DFT results

Compound & Space group & Case & Theory & Calculated E$_g$ [eV] & measured \\
\hline
orthorhombic Al$_2$NP & Pmn2$_1$, #31 & - & r2SCANh & 1.2 & - \\
KLiO & F-43m & on the lattice of LiAgO & hybrid DFT (HSE06) & 4.9 & - \\
orthorhombic AgHS & Aem2, #39 & +0.75% equibiaxial strain in (100) & LC-ωPBE & 8.0 & - \\
hexagonal BP & P6$_3$/mmc, #194 & - & hybrid DFT (HSE06) & 0.0 & BP (phase not stated): band gap = 2.1 eV (indirect, approximate) \\
Ti$_2$GeC MAX phase & P6$_3$/mmc, #194 & - & vdW-DF2 & 0.0 & band gap = 0 eV (a metal, no gap) \\
orthorhombic Ag$_2$PbS$_3$ & Cmc2$_1$, #36 & - & MN15 & 1.5 & - \\
trigonal SnPtS$_2$Se$_2$ & P-3m1, #164 & +2% equibiaxial strain in (0001) & HSE06+D3(BJ) & 0.3 & - \\
trigonal Ba$_3$Ti$_2$SnO$_9$ & P-3m1, #164 & - & TASK & 3.3 & - \\